First-principles data

1. Mg2 O5 W1 (space group Cmcm): HSE06 formation enthalpy -2.48 eV/atom
2. Bi8 Ge7 Mg1 Se20 (space group Cm), no spin: r²SCAN+rVV10 formation enthalpy -0.38 eV/atom
3. Au3 Ba1 Mg2 (space group Cmcm): r²SCAN formation enthalpy -0.67 eV/atom
4. Ga2 Ni6 Pr3 (space group Im3̄m): r²SCAN formation enthalpy -0.40 eV/atom
5. Ga2 I8 Sn1 (space group C2/m): r²SCAN+rVV10 formation enthalpy -0.53 eV/atom
6. θ-Al₂O₃ (space group C2/m): r²SCAN+rVV10 formation enthalpy -3.34 eV/atom [experimental value: Al2O3 (α, R-3c): formation enthalpy = -1675.7 kJ/mol]
7. Al1 Fe8 Sc3 (space group R3m): r²SCAN formation enthalpy -0.15 eV/atom
8. β-HfMo₂O₈: HSE06 formation enthalpy -2.36 eV/atom
9. TiPdSi (space group Pnma): r²SCAN formation enthalpy -0.87 eV/atom
10. Au1 Er1 Ge1 (space group P6₃mc): r²SCAN formation enthalpy -0.91 eV/atom
11. GaTi8N4 (space group I4/m): r²SCAN formation enthalpy -1.38 eV/atom
12. Ba2 Ge1 S4 (space group Pnma): r²SCAN formation enthalpy -1.70 eV/atom